DFT results

Zr3SnO8 in No. 115 / r2SCAN / density 5.06 g/cm3 / E_compound − E_competing phases 68 meV atom⁻¹ / atomization energy per atom 6.79 eV/atom
Na4Li3Ag2Mg3Te8 in No. 1 / r2SCAN / density 4.23 g/cm3 / E_compound − E_competing phases 18 meV atom⁻¹ / atomization energy per atom 2.85 eV/atom / DOS at E_F 0.36 per eV per atom
RaTe in No. 221 / r2SCAN+rVV10 / density 7.33 g/cm3 / E_compound − E_competing phases 104 meV atom⁻¹ / atomization energy per atom 3.98 eV/atom
Ca2FeAlO6 in No. 14 / r2SCAN+U / density 4.25 g/cm3 / E_compound − E_competing phases 41 meV atom⁻¹
Ca2HfTiO6 in No. 14 / r2SCAN+U / density 5.60 g/cm3 / E_compound − E_competing phases 10 meV atom⁻¹
Hf4MoTe4 in No. 87 / r2SCAN / density 10.32 g/cm3 / E_compound − E_competing phases 58 meV atom⁻¹ / atomization energy per atom 5.14 eV/atom / DOS at E_F 0.46 per eV per atom
Hf3OsSi3 in No. 63 / r2SCAN / density 11.66 g/cm3 / E_compound − E_competing phases 28 meV atom⁻¹ / atomization energy per atom 6.74 eV/atom / DOS at E_F 0.48 per eV per atom
CuScTi2S6 in No. 1 / r2SCAN / density 3.37 g/cm3 / E_compound − E_competing phases 32 meV atom⁻¹ / atomization energy per atom 4.99 eV/atom